| crystal | symmetry | system | method | theoretical bandgap [eV] |
|---|---|---|---|---|
| hexagonal RuSi2Al6 | P-62m | on the lattice of RuGa2Al6 | HSEsol | 0.00 |
| tetragonal W2NbIr | P42/mmc | on the lattice of Ta2NbIr | optB88-vdW | 0.00 |
| BaZrSb2O8 | P-3m1 | - | DFT (LDA) | 2.58 |
| cubic Ba4Cu | Pm-3m | - | r2SCAN+D3(BJ)-ATM | 0.00 |
| trigonal Si2CGe | P3m1 | +2.4% biaxial strain in the (0001) plane, other dimensions held | DFT (LDA) | 0.00 |
| tetragonal CdMg4O5 | I-4m2 | +6.75% shear strain between [001] and [100] | DFT-r2SCAN | 2.34 |
| trigonal CdZn5S4Se2 | P3m1 | - | TASK | 2.33 |
| orthorhombic BSeCl | Amm2 | +2% uniaxial strain along [010], other dimensions held | DFT (LDA) | 1.70 |